Simulation summary

With PBEsol, we obtain for K2Mg2CuAgSe4 (P-1) an average distance between Ag and its 2 nearest neighbours of 2.455 Å.